First-principles data

Si4ON5H (Cm) | derived from diffusion Monte Carlo on cohesion (with LDA's fixed nodes) and from the RPA on formation and cohesion (on r²SCAN's orbitals) | RPA underestimate of E_coh 0.27 eV atom⁻¹
Ca₃SeF₄ (R-3m, No. 166) | HSE06 hybrid DFT | computed band gap 3.93 eV
InZr₃N₅ (Cmcm, No. 63) | r2SCAN meta-GGA | net magnetization 0.00 Bohr magnetons per atom
NbMn₃Ir₅ (R3, No. 146) | r2SCAN meta-GGA | theoretical density 15.57 g/cm3 | decomposition energy ΔE_d (compound minus competing phases) 219 meV per atom | cohesion energy 6.08 eV atom⁻¹ | total DOS at the Fermi energy 0.79 per eV per atom